Relaxed structures from a DFT study of these cases:
- an O vacancy with added 2 F near the interface of amorphous HfO2 on amorphous Al2O3
- an O vacancy near the interface of amorphous HfO2 on amorphous Al2O3

They can include metastable forms and reference structures, such as a clean host or a free molecule. Learned potentials proposed many of the starting structures, and made any amorphous part.

A periodic cell (Al52F2Hf40O157), relaxed in r2SCAN:
251
Lattice="11 0 0 0 11 0 0 0 23.3476" pbc="T T T"
Al 3.314 7.163 0.011
O 0.765 4.519 0.145
Hf 0.062 6.56 0.239
Hf 1.203 9.502 0.345
O 2.432 0.17 0.538
Hf 4.708 2.323 0.451
O 9.685 3.085 0.509
O 3.77 5.457 0.52
O 7.122 7.251 0.648
Hf 8.184 1.847 0.809
Hf 4.527 9.992 0.952
O 10.071 8.243 1.148
Hf 8.075 8.943 1.082
O 1.758 7.601 1.164
O 4.433 7.837 1.312
O 8.606 10.983 1.472
O 7.502 4.974 1.593
O 0.998 1.939 1.682
Hf 5.377 5.84 1.841
O 6.324 9.831 1.789
O 4.414 1.187 2.023
O 5.087 3.78 1.958
O 10.213 5.665 2.022
Hf 0.077 3.774 2.143
O 0.914 9.836 2.368
O 7.077 1.77 2.627
O 3.469 9.952 2.645
Hf 2.365 0.733 2.762
O 1.664 4.401 3.019
Hf 2.912 8.021 3.067
Hf 10.684 8.298 3.145
O 8.447 9.025 3.163
Hf 8.439 5.266 3.339
O 3.92 6.301 3.309
Hf 7.393 10.889 3.359
O 9.55 3.485 3.528
O 6.602 6.466 3.498
Hf 5.288 2.638 3.664
O 1.216 7.157 3.698
O 3.477 1.843 4.147
O 9.429 6.959 4.195
O 7.092 3.98 4.343
O 1.265 0.858 4.446
O 8.963 0.55 4.483
O 4.504 4.24 4.596
Hf 2.595 5.18 4.571
Hf 7.46 7.943 4.738
O 6.356 9.761 4.723
Hf 8.384 2.505 5.045
O 3.215 8.558 4.959
O 10.783 9.14 4.971
O 6.444 1.583 5.165
Hf 10.769 0.096 5.473
O 1.905 3.534 5.562
Hf 5.715 5.56 5.621
O 7.744 6.058 5.754
O 5.756 7.601 5.87
O 1.316 6.059 6.037
Hf 4.64 9.308 6.034
O 4.192 0.294 6.077
Hf 2.63 1.644 6.112
O 10.043 5.095 6.137
Hf 10.507 7.194 6.107
O 10.268 2.077 6.16
O 8.575 8.619 6.227
O 3.798 5.911 6.391
O 1.411 0.025 6.831
O 8.089 3.179 6.905
O 4.357 2.872 7.023
Hf 0.64 4.158 7
Hf 5.647 1.296 7.203
O 0.91 8.198 7.332
O 9.896 10.619 7.4
O 7.721 0.828 7.51
O 6.255 5.042 7.52
Hf 8.4 5.109 7.483
Hf 2.589 6.95 7.602
Hf 7.907 9.839 7.596
O 5.864 10.151 7.699
O 1.569 2.451 7.815
O 9.556 6.934 7.87
O 3.677 8.715 7.859
Hf 9.432 1.776 8.062
O 10.082 3.789 8.404
O 1.442 5.414 8.418
Hf 0.645 9.931 8.361
O 3.823 0.837 8.599
Hf 4.885 4.087 8.684
O 6 2.41 8.985
O 4.024 5.971 9.194
O 10.978 0.812 9.355
O 8.393 9.255 9.385
Hf 4.29 10.034 9.416
O 8.389 5.44 9.543
Hf 2.181 1.68 9.602
O 3.13 3.555 9.637
O 2.113 10.357 9.736
Hf 9.418 7.325 9.873
O 0 8.674 9.936
O 8.831 2.171 9.962
O 5.766 8.481 9.955
O 2.26 7.309 10.16
Hf 2.133 5.225 10.283
O 5.853 0.012 10.439
Hf 9.598 4.007 10.441
O 0.767 3.743 10.535
Hf 4.458 7.249 10.772
Hf 5.587 2.036 10.942
O 5.448 4.104 10.872
O 10.536 6.019 10.989
Hf 7.213 9.622 11.07
O 3.683 1.502 11.185
O 3.656 9.071 11.24
Hf 10.192 0.796 11.284
O 8.254 7.778 11.438
Hf 1.536 8.933 11.38
O 1.266 1.41 11.565
O 8.309 0.184 11.782
O 3.381 5.738 12.039
O 10.123 2.671 12.065
F 8.326 4.383 12.057
O 5.88 6.565 12.111
O 10.978 10.086 12.142
Al 0.821 3.132 12.221
Al 5.208 4.919 12.548
O 6.631 2.009 12.634
Al 2.752 1.194 12.696
Al 10.733 6.23 12.75
O 1.146 7.383 12.813
Al 7.374 7.243 12.921
O 6.825 9.071 12.992
O 0.667 4.755 13.077
F 4.559 3.322 13.184
O 2.137 10.439 13.231
Al 8.153 1.298 13.344
O 2.099 2.798 13.404
O 9.04 6.254 13.5
O 4.284 0.628 13.578
Al 2.694 6.573 13.573
O 9.857 0.736 13.694
O 6.558 4.585 13.857
O 3.553 8.13 13.937
Al 0.344 10.655 13.909
Al 8.301 4.527 13.961
Al 5.606 1.667 14.084
Al 3.633 10.005 14.227
O 8.661 2.813 14.286
O 4.457 5.73 14.342
O 6.988 0.497 14.528
Al 6.824 9.738 14.638
Al 1.536 4.044 14.677
O 6.753 7.236 14.714
Al 10.235 2.099 14.942
Al 4.918 7.464 14.934
O 0.855 1.131 14.983
O 2.021 5.79 15.054
Al 5.415 4.481 15.205
O 10.811 9.585 15.206
O 5.174 9.44 15.256
O 10.866 3.782 15.359
O 5.303 2.685 15.538
O 8.196 9.163 15.609
O 8.428 5.163 15.796
O 3.163 10.838 15.756
Al 8.201 7.278 15.857
Al 2.229 1.332 16.04
O 2.453 3.178 15.982
O 9.981 7.047 16.174
O 9.637 1.188 16.332
Al 10.259 5.164 16.422
Al 9.295 10.385 16.371
Al 0.055 8.419 16.501
O 4.285 7.204 16.582
Al 2.341 6.242 16.794
O 5.867 4.886 16.908
Al 4.334 10.268 17.014
O 1.639 7.898 17.138
Al 5.571 2.281 17.274
O 0.762 5.487 17.323
Al 7.65 4.675 17.353
O 7.28 2.84 17.456
O 7.358 7.128 17.452
O 5.393 0.596 17.582
Al 8.553 1.64 17.603
O 10.343 9.66 17.632
O 8.017 10.971 17.628
O 2.562 1.531 17.745
Al 5.594 7.528 17.736
Al 2.577 3.365 17.777
O 3.217 5.135 17.915
O 9.618 4.391 17.951
O 5.472 9.229 17.956
O 2.935 10.057 18.184
O 4.448 3.123 18.448
Al 4.928 4.936 18.483
Al 6.723 10.323 18.618
Al 2.107 8.64 18.681
O 1.191 3.506 18.93
Al 0.201 5.009 18.998
O 7.637 5.144 19.091
O 9.193 2.047 19.166
O 5.319 6.562 19.154
Al 10.69 10.36 19.23
Al 2.698 0.493 19.251
Al 7.979 7.029 19.258
O 0.862 0.623 19.524
O 9.69 6.981 19.511
O 7.545 8.912 19.457
Al 8.836 3.85 19.598
O 0.695 8.99 19.684
O 1.106 6.257 19.942
O 3.07 7.911 19.93
O 6.703 0.438 20.115
Al 0.997 2.284 20.195
O 2.752 1.974 20.304
O 5.357 4.44 20.29
Al 3.975 3.201 20.409
O 9.46 10.761 20.401
Al 8.278 1.268 20.536
O 10.295 4.243 20.541
Al 10.996 7.564 20.456
O 3.806 10.637 20.517
Al 2.686 6.309 20.764
O 7.847 3.041 20.856
Al 5.738 6.109 20.979
O 7.254 7.031 20.995
O 2.975 4.532 21.113
Al 3.989 8.885 21.137
Al 7.236 8.777 21.179
Al 5.29 0.324 21.273
O 5.076 2.257 21.438
Al 6.4 3.502 21.646
O 5.653 9.396 21.6
O 4.33 6.974 21.709
O 0.488 2.412 21.909
Al 9.554 10.625 22.147
O 0.078 8.098 22.169
O 8.498 1.02 22.315
Al 10.393 3.877 22.346
O 6.418 5.117 22.407
O 1.946 6.356 22.415
O 8.384 9.316 22.434
O 9.456 5.549 22.721
O 3.111 8.973 22.768
Al 2.516 4.574 22.896
O 0.089 10.96 22.901
O 5.177 0.428 23.051
O 2.836 2.812 23.234
Al 1.361 1.558 23.287
O 6.643 2.745 23.304
Al 7.794 5.737 23.338

A periodic cell (Al52F2Hf40O157, charge +1, net moment 1 μB), relaxed in r2SCAN:
251
Lattice="11 0 0 0 11 0 0 0 23.3476" pbc="T T T"
Al 3.305 7.163 0.009
O 0.761 4.518 0.151
Hf 0.055 6.553 0.227
Hf 1.188 9.492 0.338
Hf 4.701 2.329 0.442
O 9.683 3.085 0.521
O 3.762 5.455 0.519
O 2.427 0.16 0.552
O 7.111 7.251 0.656
Hf 8.178 1.851 0.819
Hf 4.513 9.997 0.949
O 10.059 8.232 1.14
Hf 8.07 8.943 1.079
O 1.748 7.593 1.167
O 4.419 7.833 1.315
O 8.593 10.981 1.482
O 7.5 4.965 1.584
O 0.99 1.925 1.689
Hf 5.371 5.832 1.823
O 6.314 9.832 1.782
O 4.408 1.186 2.018
O 5.082 3.776 1.96
O 10.215 5.664 2.031
Hf 0.076 3.763 2.134
O 0.912 9.807 2.374
O 7.081 1.767 2.644
O 3.475 9.938 2.663
Hf 2.354 0.707 2.756
O 1.674 4.371 3.006
Hf 2.904 8 3.049
Hf 10.686 8.248 3.123
O 8.431 9.006 3.16
Hf 8.432 5.242 3.325
O 3.922 6.284 3.313
Hf 7.374 10.871 3.352
O 9.542 3.463 3.52
O 6.593 6.433 3.499
Hf 5.275 2.617 3.647
O 1.216 7.113 3.685
O 3.473 1.803 4.148
O 9.407 6.935 4.189
O 7.079 3.955 4.348
O 1.253 0.819 4.449
O 8.956 0.521 4.484
O 4.484 4.206 4.593
Hf 2.583 5.162 4.551
Hf 7.441 7.919 4.716
O 6.327 9.724 4.705
Hf 8.376 2.478 5.02
O 3.18 8.491 4.967
O 10.767 9.099 4.952
O 6.431 1.536 5.15
Hf 10.752 0.045 5.454
O 1.891 3.503 5.544
Hf 5.697 5.528 5.598
O 7.729 6.035 5.76
O 5.736 7.556 5.851
O 1.284 6.028 6.013
Hf 4.622 9.249 5.999
O 4.152 0.226 6.089
Hf 2.61 1.611 6.076
O 10.021 5.049 6.125
Hf 10.466 7.161 6.086
O 10.278 2.044 6.16
O 8.558 8.588 6.216
O 3.785 5.838 6.423
O 1.412 10.978 6.834
O 8.085 3.126 6.897
O 4.318 2.773 7.002
Hf 0.622 4.1 6.972
Hf 5.636 1.2 7.149
O 0.863 8.181 7.295
O 9.901 10.573 7.401
O 7.716 0.753 7.489
O 6.231 4.994 7.509
Hf 8.378 5.071 7.453
Hf 2.519 6.916 7.553
Hf 7.916 9.773 7.616
O 5.866 10.056 7.699
O 1.579 2.4 7.813
O 3.658 8.651 7.822
O 9.537 6.899 7.862
Hf 9.418 1.722 8.032
Hf 0.671 9.907 8.343
O 10.062 3.749 8.398
O 1.443 5.341 8.38
Hf 4.855 4.01 8.62
O 3.869 0.731 8.694
O 5.985 2.312 8.886
O 3.967 5.977 9.275
O 10.989 0.76 9.355
O 8.446 9.208 9.417
Hf 4.29 9.846 9.395
O 8.362 5.428 9.521
Hf 2.194 1.628 9.593
O 3.125 3.534 9.635
O 2.122 10.3 9.771
O 8.84 2.113 9.946
Hf 9.387 7.259 9.871
O 1.929 7.376 9.867
O 5.864 8.374 10.015
O 0.017 8.569 9.954
Hf 2.101 5.197 10.27
Hf 9.582 3.983 10.391
O 0.763 3.708 10.507
O 5.826 10.871 10.483
O 5.573 3.979 10.678
Hf 5.576 1.849 10.805
Hf 4.706 6.991 10.879
O 10.518 5.948 10.977
O 3.632 8.744 11.123
Hf 7.267 9.557 11.106
O 3.676 1.54 11.203
Hf 10.177 0.827 11.27
Hf 1.515 8.907 11.414
O 8.359 7.765 11.534
O 1.241 1.423 11.571
O 8.254 0.232 11.78
F 7.989 4.271 11.823
O 3.161 6.018 11.918
O 10.084 2.737 12.051
O 6.149 6.279 12.097
O 10.965 10.102 12.099
Al 0.821 3.14 12.211
Al 6.201 4.428 12.293
O 6.556 2.184 12.595
Al 2.737 1.225 12.699
Al 10.765 6.205 12.734
O 1.08 7.436 12.815
Al 7.459 7.171 13.002
O 6.8 9.007 12.995
O 0.702 4.75 13.05
F 4.708 3.743 13.188
O 2.136 10.467 13.202
Al 8.154 1.366 13.293
O 2.137 2.83 13.386
O 4.289 0.652 13.543
O 9.093 6.095 13.483
O 9.869 0.782 13.643
Al 2.785 6.625 13.604
Al 0.338 10.684 13.884
O 6.76 4.627 14.007
O 3.548 8.237 13.966
Al 5.611 1.652 14.083
Al 3.624 10.053 14.242
O 8.676 2.817 14.289
Al 8.466 4.556 14.286
O 6.992 0.518 14.42
O 4.412 5.936 14.44
Al 6.834 9.755 14.615
Al 1.52 4.107 14.66
O 6.814 7.281 14.769
Al 10.252 2.121 14.939
O 0.855 1.173 14.96
Al 5.306 4.528 15.015
O 1.983 5.851 15.038
Al 4.914 7.564 15.014
O 10.803 9.642 15.197
O 10.81 3.865 15.332
O 5.201 9.503 15.276
O 5.257 2.718 15.462
O 8.197 9.248 15.628
O 3.166 10.9 15.747
Al 2.219 1.383 16.039
O 2.411 3.228 15.972
O 8.48 5.208 15.956
Al 8.184 7.415 15.975
O 9.958 7.125 16.215
O 9.629 1.241 16.329
Al 9.306 10.449 16.392
Al 10.279 5.228 16.525
Al 0.062 8.484 16.501
O 4.249 7.344 16.662
O 5.794 4.893 16.843
Al 2.353 6.311 16.78
Al 4.335 10.342 17.029
O 1.631 7.959 17.132
Al 5.539 2.364 17.214
O 0.799 5.546 17.341
O 7.264 2.883 17.409
Al 7.522 4.704 17.358
O 5.391 0.681 17.527
O 7.304 7.206 17.506
O 8.019 0.017 17.637
Al 8.535 1.689 17.604
O 10.356 9.722 17.635
O 2.553 1.577 17.738
Al 2.579 3.415 17.768
Al 5.55 7.623 17.819
O 3.208 5.187 17.893
O 9.736 4.415 18.045
O 5.462 9.325 18.013
O 2.928 10.108 18.177
O 4.427 3.168 18.429
Al 4.897 4.98 18.451
Al 2.111 8.683 18.679
Al 6.749 10.37 18.653
O 1.246 3.543 18.959
Al 0.247 5.019 19.023
O 7.654 5.173 19.064
O 9.165 2.086 19.164
O 5.297 6.58 19.176
Al 10.698 10.405 19.243
Al 2.694 0.533 19.252
Al 7.97 7.063 19.284
O 0.863 0.672 19.526
O 9.671 7.049 19.547
O 7.542 8.95 19.488
Al 8.876 3.895 19.605
O 0.702 9.033 19.69
O 3.073 7.942 19.925
O 1.105 6.298 19.951
O 6.701 0.486 20.126
Al 1.017 2.322 20.218
O 2.769 1.993 20.319
O 5.378 4.45 20.274
Al 3.988 3.227 20.397
O 9.461 10.805 20.406
Al 8.28 1.313 20.55
Al 0 7.608 20.461
O 3.801 10.659 20.519
O 10.335 4.251 20.575
Al 2.687 6.335 20.766
O 7.883 3.097 20.888
Al 5.718 6.114 20.989
O 7.232 7.041 21.003
O 2.989 4.554 21.109
Al 3.979 8.912 21.141
Al 7.223 8.788 21.202
Al 5.282 0.349 21.276
O 5.08 2.281 21.444
O 5.643 9.415 21.614
Al 6.408 3.519 21.651
O 4.315 6.989 21.714
O 0.489 2.408 21.926
Al 9.548 10.645 22.149
O 0.096 8.121 22.18
O 8.487 1.033 22.326
Al 10.39 3.87 22.359
O 6.39 5.13 22.425
O 1.936 6.355 22.416
O 8.388 9.326 22.436
O 9.445 5.553 22.727
O 3.099 8.977 22.772
Al 2.51 4.574 22.889
O 0.082 10.967 22.914
O 5.161 0.439 23.052
O 2.826 2.812 23.235
Al 1.356 1.549 23.294
O 6.642 2.752 23.313
Al 7.785 5.743 23.335

A periodic cell (Al52F2Hf40O157, charge +2), relaxed in r2SCAN:
251
Lattice="11 0 0 0 11 0 0 0 23.3476" pbc="T T T"
Al 3.317 7.163 0.011
O 0.771 4.518 0.153
Hf 0.066 6.553 0.233
Hf 1.194 9.491 0.34
Hf 4.705 2.328 0.444
O 9.689 3.088 0.523
O 3.778 5.453 0.515
O 2.432 0.159 0.554
O 7.123 7.252 0.651
Hf 8.183 1.854 0.822
Hf 4.521 9.999 0.953
O 10.071 8.236 1.142
Hf 8.079 8.944 1.079
O 1.758 7.59 1.17
O 4.428 7.833 1.319
O 8.6 10.984 1.48
O 7.503 4.96 1.581
O 0.996 1.925 1.688
Hf 5.377 5.835 1.831
O 6.322 9.831 1.781
O 4.416 1.185 2.02
O 5.087 3.777 1.965
O 10.223 5.668 2.031
Hf 0.085 3.76 2.136
O 0.925 9.8 2.379
O 7.087 1.771 2.648
O 3.485 9.94 2.666
Hf 2.357 0.704 2.754
O 1.68 4.372 3.012
Hf 2.915 8.004 3.047
Hf 10.69 8.246 3.127
O 8.44 9.009 3.16
Hf 8.439 5.242 3.316
O 3.932 6.285 3.321
Hf 7.379 10.873 3.352
O 9.546 3.464 3.515
O 6.605 6.436 3.499
Hf 5.279 2.618 3.649
O 1.227 7.104 3.685
O 3.475 1.804 4.146
O 9.407 6.933 4.191
O 1.253 0.822 4.446
O 7.086 3.968 4.354
O 8.957 0.528 4.486
O 4.481 4.205 4.6
Hf 2.577 5.178 4.559
Hf 7.443 7.924 4.713
O 6.336 9.73 4.713
Hf 8.378 2.486 5.02
O 3.177 8.501 4.962
O 10.773 9.1 4.952
O 6.43 1.546 5.153
Hf 10.748 0.05 5.452
O 1.891 3.511 5.548
Hf 5.689 5.533 5.604
O 7.722 6.057 5.786
O 5.734 7.56 5.845
O 1.266 6.032 6.02
Hf 4.618 9.248 6.005
O 4.15 0.228 6.083
Hf 2.61 1.615 6.066
O 10.001 5.046 6.115
Hf 10.452 7.166 6.093
O 10.28 2.054 6.162
O 8.568 8.587 6.216
O 3.775 5.855 6.42
O 1.405 10.997 6.837
O 8.082 3.124 6.902
O 4.308 2.772 6.997
Hf 0.603 4.102 6.964
Hf 5.638 1.199 7.147
O 0.857 8.186 7.301
O 9.893 10.581 7.401
O 7.709 0.754 7.488
O 6.222 4.983 7.505
Hf 8.367 5.068 7.464
Hf 2.503 6.919 7.578
Hf 7.91 9.774 7.608
O 5.86 10.059 7.695
O 1.578 2.396 7.808
O 3.658 8.649 7.824
O 9.539 6.89 7.87
Hf 9.408 1.727 8.032
Hf 0.659 9.911 8.344
O 10.055 3.755 8.401
O 1.45 5.315 8.371
Hf 4.849 4.009 8.631
O 3.866 0.732 8.686
O 5.98 2.309 8.887
O 10.995 0.775 9.349
O 3.997 5.946 9.278
O 8.42 9.2 9.41
Hf 4.285 9.846 9.394
O 8.347 5.428 9.527
Hf 2.193 1.622 9.6
O 3.112 3.519 9.629
O 2.119 10.293 9.764
O 8.835 2.113 9.947
O 1.951 7.33 9.876
Hf 9.369 7.26 9.876
O 5.848 8.376 10.02
O 10.975 8.613 9.95
Hf 2.099 5.217 10.269
Hf 9.578 3.985 10.396
O 0.749 3.733 10.518
O 5.824 10.87 10.473
O 5.563 3.968 10.684
Hf 5.578 1.842 10.808
Hf 4.683 6.996 10.878
O 10.495 5.961 10.987
O 3.627 8.762 11.135
Hf 7.256 9.557 11.107
O 3.675 1.528 11.2
Hf 10.175 0.825 11.264
Hf 1.51 8.873 11.378
O 8.342 7.767 11.537
O 1.239 1.428 11.567
O 8.252 0.23 11.78
F 7.983 4.275 11.833
O 3.161 6.008 11.939
O 10.077 2.731 12.05
O 6.129 6.28 12.098
O 10.973 10.095 12.086
Al 0.814 3.145 12.211
Al 6.193 4.431 12.294
O 6.551 2.183 12.601
Al 2.732 1.221 12.698
Al 10.751 6.206 12.742
O 1.079 7.428 12.821
Al 7.441 7.172 13.001
O 6.782 9.007 12.998
O 0.681 4.747 13.068
F 4.699 3.747 13.203
O 2.129 10.474 13.208
Al 8.156 1.364 13.291
O 2.132 2.83 13.386
O 4.288 0.647 13.542
O 9.079 6.102 13.493
O 9.872 0.776 13.639
Al 2.76 6.636 13.607
Al 0.341 10.678 13.879
O 6.749 4.627 14.012
O 3.542 8.237 13.974
Al 5.613 1.639 14.085
Al 3.614 10.053 14.239
O 8.679 2.817 14.287
Al 8.456 4.554 14.28
O 6.996 0.514 14.423
O 4.394 5.932 14.451
Al 6.83 9.753 14.617
Al 1.516 4.105 14.662
O 6.801 7.278 14.772
Al 10.253 2.119 14.938
O 0.854 1.173 14.961
Al 5.285 4.508 15.002
O 1.975 5.851 15.047
Al 4.909 7.565 15.012
O 10.804 9.641 15.197
O 5.198 9.501 15.289
O 10.813 3.862 15.353
O 5.253 2.703 15.465
O 8.198 9.243 15.622
O 3.167 10.9 15.75
Al 2.22 1.382 16.035
O 2.415 3.23 15.972
O 8.48 5.197 15.959
Al 8.182 7.415 15.965
O 9.956 7.121 16.215
O 9.63 1.239 16.326
Al 9.307 10.446 16.385
Al 10.278 5.235 16.518
Al 0.061 8.483 16.5
O 4.239 7.334 16.661
O 5.777 4.889 16.837
Al 2.363 6.314 16.78
Al 4.341 10.33 17.02
O 1.629 7.955 17.136
Al 5.535 2.351 17.216
Al 7.494 4.694 17.334
O 7.259 2.879 17.411
O 0.792 5.561 17.353
O 5.395 0.668 17.54
O 7.305 7.203 17.502
O 8.016 0.013 17.627
Al 8.533 1.683 17.598
O 10.353 9.718 17.634
O 2.55 1.573 17.735
Al 2.578 3.407 17.767
Al 5.549 7.615 17.812
O 3.195 5.183 17.898
O 5.461 9.313 18.019
O 9.748 4.423 18.058
O 2.935 10.103 18.175
O 4.423 3.163 18.427
Al 4.883 4.974 18.443
Al 6.74 10.38 18.642
Al 2.114 8.681 18.681
O 1.235 3.542 18.955
Al 0.256 5.033 19.042
O 7.693 5.17 19.04
Al 2.695 0.533 19.245
O 9.173 2.081 19.156
O 5.303 6.567 19.166
Al 10.698 10.405 19.24
Al 7.983 7.091 19.267
O 0.866 0.669 19.524
O 9.683 7.049 19.547
O 7.563 8.963 19.477
Al 8.89 3.874 19.611
O 0.704 9.034 19.689
O 3.083 7.943 19.922
O 1.115 6.305 19.962
O 6.705 0.489 20.12
Al 1.014 2.316 20.218
O 2.771 2.001 20.306
O 5.404 4.446 20.258
Al 4.002 3.225 20.392
O 9.466 10.805 20.408
Al 8.285 1.306 20.548
Al 0.012 7.613 20.473
O 3.798 10.668 20.517
O 10.34 4.257 20.578
Al 2.703 6.339 20.77
O 7.889 3.092 20.882
Al 5.727 6.114 20.985
O 7.235 7.05 20.971
O 3.012 4.559 21.103
Al 3.984 8.914 21.141
Al 7.235 8.798 21.194
Al 5.288 0.352 21.273
O 5.087 2.282 21.44
O 5.651 9.421 21.59
Al 6.418 3.516 21.654
O 4.327 6.991 21.71
O 0.493 2.409 21.924
O 0.108 8.123 22.186
Al 9.554 10.65 22.155
O 8.489 1.036 22.326
Al 10.399 3.873 22.366
O 6.413 5.134 22.408
O 1.949 6.352 22.418
O 8.396 9.326 22.433
O 9.456 5.555 22.727
O 3.11 8.976 22.773
Al 2.522 4.573 22.889
O 0.09 10.97 22.915
O 5.164 0.438 23.048
O 2.833 2.811 23.228
Al 1.359 1.547 23.294
O 6.644 2.755 23.313
Al 7.796 5.74 23.339
